{"formula": "La2Cu3GaGe4", "sg": "P-4m2", "case": "point defect Ga_Ge⁰ (site 2 of 3), 30-atom simulation cell", "xc": "hybrid DFT (HSE06)", "near-Fermi-level density of states (DOS, window half-width ≈ 0.4 eV) [states/eV per atom]": 0.216}